Simulation summary

- gas-phase reaction Si(OCH3)3(CH2CH2CH3) + C6H5OH → Si(OCH3)2(OC6H5)(CH2CH2CH3) + CH3OH, second reactant: a molecular model of a phenolic hydroxyl; surface modeled: an oxidised carbon mask, or a resist: transition-state theory with Eckart tunneling on r²SCAN-D4//ωB97X-D3(BJ) (remark: not checked against measurements) common logarithm of the high-pressure limiting rate coefficient in cm³ molecule⁻¹ s⁻¹ at 100 °C -28.4, common logarithm of the high-pressure limiting rate coefficient in cm³ molecule⁻¹ s⁻¹ at 200 °C -26.0, common logarithm of the high-pressure limiting rate coefficient in cm³ molecule⁻¹ s⁻¹ at 300 °C -24.3, common logarithm of the high-pressure limiting rate coefficient in cm³ molecule⁻¹ s⁻¹ at 400 °C -23.2
- pair of neutral S and Ta atoms in vacuum, lowest electronic state found, relative to the separate atoms: scalar-relativistic Hartree-Fock (remark: not checked against measurements; lacks spin-orbit coupling, which matters here) interaction potential at an internuclear distance of 0.9 Å 203.9 eV, interaction potential at an internuclear distance of 1 Å 129.6 eV, interaction potential at an internuclear distance of 1.1 Å 83.36 eV, interaction potential at an internuclear distance of 1.2 Å 54.04 eV, interaction potential at an internuclear distance of 1.3 Å 35.31 eV, interaction potential at an internuclear distance of 1.4 Å 21.89 eV
- pair of neutral Cu and Zr atoms in vacuum, lowest electronic state found, relative to the separate atoms: scalar-relativistic LDA (remark: not checked against measurements) interaction potential at an internuclear distance of 0.25 Å 11693.5 eV, interaction potential at an internuclear distance of 0.3 Å 7513.5 eV, interaction potential at an internuclear distance of 0.35 Å 5027.7 eV, interaction potential at an internuclear distance of 0.4 Å 3503.0 eV, interaction potential at an internuclear distance of 0.45 Å 2492.3 eV, interaction potential at an internuclear distance of 0.5 Å 1819.5 eV
- the reaction PH2* → PH* + H* on Rh(211): r²SCAN+rVV10//rev-vdW-DF2 (remark: not checked against measurements; the slab's lower magnetic state isn't used) energy of reaction with all species adsorbed separately -1.63 eV
- Mo(110), with half a layer of O in threefold hollows (2×1), surface Mo atom (bonded to O, H and 10 Mo; 1.2 Å below the adsorbate-free surface's top heavy atom; one of 2 alike) beside reacted SiH3(NMe2) (split into C2H8NSi (on Mo and O) and H (on Mo)), coverage 0.89 per nm²: RPBE ΔSCF on r²SCAN+rVV10 geometries (remark: its lab check passed, but had no case like this; other products may be lower) Mo 3d5/2 BE (vs. EF, one-point calibration to experiment) 227.99 eV, Mo 3d5/2 binding energy shift relative to the substrate peak 0.09 eV
- amorphous In-Ga-Zn oxide (In:Ga:Zn = 4:2:3), Ga atom (neighbours O at 1.81, 1.84 and 1.85 Å; H at 1.63 Å; nearest metal Zn at 2.79 Å; 1.63 Å from the defect) at an O vacancy holding one H (charge +1; as H on metal; the missing O was bonded to 1 In, 1 Ga and 1 Zn; nearest metals Ga at 1.8 Å, In at 2.1 Å, Zn at 2.4 Å, In at 3.2 Å and Zn at 3.3 Å): r2SCAN (remark: such values missed their lab check; a learned potential made the glass) ⁷¹Ga quadrupole coupling constant (C_Q) -11.3 MHz, EFG tensor asymmetry 0.40
- SiClF3 adsorbed on Si/Ti-terminated C54-TiSi2(131) (axes a < b < c): r²SCAN+rVV10//rev-vdW-DF2 (remark: the same calculation in rev-vdW-DF2 missed its lab check) adsorption energy (negative values indicate binding) -0.72 eV, formation energy (gas-phase reference states: HF, SiH4, HCl, H2) -5.69 eV
- the aqueous cleavage of the Si-H bond of Si(GeH3)(SiH3)(OH)-H (a cluster model of SiGe) by OH⁻, 3 further explicit waters, etchant at 1 mol/L, associative path: r²SCAN-D4/SMD//B3LYP-D4 (remark: this method missed its lab check; the change with temperature is unreliable) log10 of the per-bond transition state theory rate in s⁻¹ at 80 °C in 1 M etchant 5.3
- SF6 on the clean Ti-terminated TiN(111) surface, coverage 1.08 per nm², intact: r²SCAN+rVV10 (remark: the slab's magnetism is unchecked; the slab's magnetism is probably much exaggerated; at best metastable, as a reacted form is lower in r2SCAN+rVV10) surface deformation energy 0.00 eV, molecular deformation energy on adsorption 0.02 eV, adsorbate-surface interaction energy relative to the deformed fragments -0.24 eV, nonlocal dispersion contribution to the adsorption energy -0.21 eV
- In-Ga-Zn oxide (amorphous, 3:1:1 metal atomic ratio), In atom (bonded to 6 O at 2.13 to 2.27 Å), defect-free, quenched sample 3: LAK on r²SCAN geometries (remark: such values missed their lab check, which had only other elements; a learned potential made the glass) indium-115 quadrupolar coupling C_Q -97 MHz
- amidinate ligand loss from Al(N(CH3)2)2(Me-amd)* to give Al(N(CH3)2)2* and Me-amd* on Al/Ni-terminated NiAl(110), Me-amd: N,N'-dimethylacetamidinate: optB88-vdW//rev-vdW-DF2 (remark: the same calculation in rev-vdW-DF2 missed its lab check; the saddle is mainly another motion than the bond's breaking) activation energy from the adsorbed reactant 0.61 eV, transition-state energy referenced to the vapor-phase reactant -1.83 eV
- OH-terminated amorphous SiO2 (4.1 OH nm⁻²), band of the O-H stretch of OH bonded to Si (2 modes per cell) at the reacting site after the step O-H* + O-HfCl3* → (O)2HfCl2* + HCl (earlier: HfCl4 binds at O-H and loses Cl as HCl), 1.5 nm² cell: r²SCAN+rVV10 (remark: not checked against measurements; one small patch, and a learned potential made the glass; the product may have lower forms) IR band intensity per simulation cell (electric field along the surface normal) 33 km/mol